PBEsol gives CuBO2 in P21/c a hole mass (harmonic mean over directions) of 2.578 m_e.
vdW-DF-C09 gives AlGaMgO4 in R3m (at 9 GPa) a hole mass (harmonic mean over directions) of 1.028 m_e.